| Crystal | Space group | Theory | Remark | Net magnetic moment [μB/atom] |
|---|---|---|---|---|
| Li3Ir | Pnma | r2SCAN meta-GGA | the magnetic order is undecided | 0.0 |
| Sc5SbTe5 | Cm, #8 | r2SCAN meta-GGA | - | 0.0 |
| Ba2CuZn | P6_3/mmc, #194 | vdW-DF3-opt2 | - | 0.0 |
| Sc3CoGa5 | Amm2, #38 | r2SCAN meta-GGA | - | 0.0 |